TlNi₂GeO₃(AsO₄) [R3̄, No. 148] by r2SCAN+U+rVV10 -> bulk modulus 86 GPa